Computed values

AM05 gives CsRbIn2Cl6 [Cm] a calculated direct gap E<sub>g</sub>,dir of 3.110 eV.

DD-r²SCANH gives zirconium silicate [#119] a calculated direct gap E<sub>g</sub>,dir of 8.924 eV.

DFT-r2SCAN gives silver aluminum selenide [#84] a calculated direct gap E<sub>g</sub>,dir of 3.119 eV. Measurements on AgAlSe2 (chalcopyrite, I-42d) find a band gap of 2.55 eV.

evGW0@r²SCAN gives Ba<sub>3</sub>In<sub>4</sub>O<sub>9</sub> [#148] a calculated direct gap E<sub>g</sub>,dir of 3.121 eV.